compound & symmetry & functional & remark & alloy formation enthalpy from the P21 parent compounds Sr2SiGeO6 and Sr2SnSiO6 [meV per atom] \\
\hline
triclinic Sr4SnSi2GeO12 & P1 & HSE06 & doubtful: it includes the strain energy of another functional's geometry & 2.846 \\